First-principles data

## BiIrTi6 (space group Pm-3, no. 200)
DFT (PBEsol) results
remark: without LO-TO splitting
maximum zone-center phonon frequency (no LO-TO splitting): 309 cm-1

## Hg5SnSe4Te2 (space group Pmm2)
PET-MAD-S 1.6 (machine-learned potential) results
remark: without LO-TO splitting
maximum zone-center phonon frequency (no LO-TO splitting): 148 cm-1

## Ba3O6Sr2Zn (space group C2, no. 5)
rigid-ion Morse (force field) results
remark: without LO-TO splitting
maximum zone-center phonon frequency (no LO-TO splitting): 480 cm-1

## CoFe4Pt3 (space group C2/m, no. 12)
PET-OMat-S (machine-learned potential) results
remark: without LO-TO splitting
maximum zone-center phonon frequency (no LO-TO splitting): 233 cm-1

## Ca2ZrSnO6 (space group Pm)
SevenNet-l3i5 (machine-learned potential) results
remark: without LO-TO splitting
maximum zone-center phonon frequency (no LO-TO splitting): 720 cm-1

## AgLa2Mg4Pt (space group Amm2, no. 38)
hybrid DFT (HSE06) results
remark: without LO-TO splitting
maximum zone-center phonon frequency (no LO-TO splitting): 247 cm-1

## BaNaSbZn (space group F-43m, no. 216)
PET-OMat-S+D3(BJ) (machine-learned potential) results
remark: without LO-TO splitting
maximum zone-center phonon frequency (no LO-TO splitting): 128 cm-1

## RuCo4Al5 (space group P4/mmm)
hybrid DFT (HSE06) results
remark: without LO-TO splitting
maximum zone-center phonon frequency (no LO-TO splitting): 453 cm-1

## UAl3 (space group Pm-3m), +2.25% uniaxial strain along [001], other dimensions held
DFT (PBEsol) results
remark: not the ground state; without LO-TO splitting
maximum zone-center phonon frequency (no LO-TO splitting): 280 cm-1

## Cu2Se2SiTe2Zn (space group C2, no. 5)
DFT (r2SCAN) results
remark: without LO-TO splitting
maximum zone-center phonon frequency (no LO-TO splitting): 379 cm-1

## CrNb10 (space group C2/m, no. 12)
MACE-MPA-0 (machine-learned potential) results
remark: without LO-TO splitting
maximum zone-center phonon frequency (no LO-TO splitting): 222 cm-1

## Ag4Sr (space group I4/mmm, no. 139)
DFT (PBEsol) results
remark: without LO-TO splitting
maximum zone-center phonon frequency (no LO-TO splitting): 179 cm-1

## H4SrTi (space group R-3m, no. 166), at 8 GPa
hybrid DFT (HSE06) results
remark: without LO-TO splitting
maximum zone-center phonon frequency (no LO-TO splitting): 1680 cm-1

## AlNi12Sb3 (space group P4/mmm, no. 123)
SevenNet-0 (machine-learned potential) results
remark: without LO-TO splitting
maximum zone-center phonon frequency (no LO-TO splitting): 295 cm-1

## Br4CaRb2 (space group I4/mmm, no. 139)
DFT (PBEsol) results
remark: without LO-TO splitting
maximum zone-center phonon frequency (no LO-TO splitting): 231 cm-1

## C18H14O2Se2 (space group P-1, no. 2)
rVV10 results
remark: without LO-TO splitting
maximum zone-center phonon frequency (no LO-TO splitting): 3104 cm-1

## Ir4MgSc (space group F-43m, no. 216)
DFT-LDA results
remark: without LO-TO splitting
maximum zone-center phonon frequency (no LO-TO splitting): 286 cm-1

## Mo5PdTaTi (space group Immm, no. 71)
PET-OMat-S (machine-learned potential) results
remark: without LO-TO splitting
maximum zone-center phonon frequency (no LO-TO splitting): 270 cm-1

## AlCo2Fe (space group P4/mmm, no. 123)
DFT (PBEsol) results
remark: without LO-TO splitting
maximum zone-center phonon frequency (no LO-TO splitting): 383 cm-1

## CsTlMnCl4Br2 (space group I-4m2)
PET-OMat-S (machine-learned potential) results
remark: without LO-TO splitting
maximum zone-center phonon frequency (no LO-TO splitting): 326 cm-1

## LaLuCu2Ni2 (space group P-3m1)
PET-OMat-S (machine-learned potential) results
remark: without LO-TO splitting
maximum zone-center phonon frequency (no LO-TO splitting): 221 cm-1

## AuBa (space group Pm-3m, no. 221)
PET-MAD-S 1.6 (machine-learned potential) results
remark: without LO-TO splitting
maximum zone-center phonon frequency (no LO-TO splitting): 79 cm-1

## BaGe2Ni (space group Cmcm, no. 63)
MACE-MPA-0 (machine-learned potential) results
remark: without LO-TO splitting
maximum zone-center phonon frequency (no LO-TO splitting): 190 cm-1

## CdV8 (space group I4/mmm, no. 139)
PET-MAD-S 1.6 (machine-learned potential) results
remark: without LO-TO splitting
maximum zone-center phonon frequency (no LO-TO splitting): 304 cm-1

## F6TlV (space group R-3, no. 148)
DFT (r2SCAN) results
remark: without LO-TO splitting
maximum zone-center phonon frequency (no LO-TO splitting): 663 cm-1

## Ta2Ti3C2N3 (space group P3m1)
MACE-MPA-0 (machine-learned potential) results
remark: without LO-TO splitting
maximum zone-center phonon frequency (no LO-TO splitting): 548 cm-1

## Br2GeSeSr4 (space group P2/m, no. 10)
DFT (PBEsol) results
remark: without LO-TO splitting
maximum zone-center phonon frequency (no LO-TO splitting): 172 cm-1

## MoTa11 (space group Cmmm, no. 65)
EAM (force field) results
remark: without LO-TO splitting
maximum zone-center phonon frequency (no LO-TO splitting): 184 cm-1

## InAl4BAs6 (space group P3m1)
DFT (PBEsol) results
remark: without LO-TO splitting
maximum zone-center phonon frequency (no LO-TO splitting): 623 cm-1

## RbTe (space group Pbam), +0.8% uniaxial strain along [100]
DFT (PBEsol) results
remark: without LO-TO splitting
maximum zone-center phonon frequency (no LO-TO splitting): 158 cm-1

## AsAuSe4 (space group C2/c, no. 15)
SevenNet-l3i5 (machine-learned potential) results
remark: doubtful: it relaxed to a cell whose proportions differ from the given one's by over 8%; without LO-TO splitting
maximum zone-center phonon frequency (no LO-TO splitting): 231 cm-1

## IrCu6 (space group Fmmm)
DFT (PBEsol) results
remark: without LO-TO splitting
maximum zone-center phonon frequency (no LO-TO splitting): 261 cm-1